Relaxed structures from a DFT study of the gas-phase protolysis Sn(CH3)4 + N2H4 → Sn(NH2NH)(CH3)3 + CH4

They can include metastable forms and fragments. Learned potentials proposed many of the starting structures.

A free molecule (3 C, 12 H, 2 N and 1 Sn atoms, singlet), relaxed in ωB97X-D3(BJ):
18
pbc="F F F"
Sn -0.227 -0.235 -0.117
C -0.29 1.247 -1.653
H 0.693 1.732 -1.741
H -0.541 0.792 -2.624
H -1.045 2.015 -1.425
C 1.181 -1.756 -0.577
H 2.192 -1.327 -0.537
H 1.01 -2.171 -1.582
H 1.116 -2.57 0.159
C -2.17 -0.992 0.324
H -2.125 -1.691 1.172
H -2.858 -0.173 0.581
H -2.583 -1.528 -0.544
N 0.445 0.616 1.608
H -0.208 1.136 2.183
N 1.664 1.329 1.378
H 1.495 2.314 1.196
H 2.251 1.261 2.202
